According to r2SCAN+rVV10, the etch step (*Ge)SiH2F + HCl(g) → *GeH + SiH2ClF(g) (HCl breaking the last Si-Ge back bond) on (111) surface of germanium with every outermost atom terminated by a single hydrogen atom (1.25 nm² cell) has a length of the new germanium–hydrogen bond in the reaction product of 1.54 Å.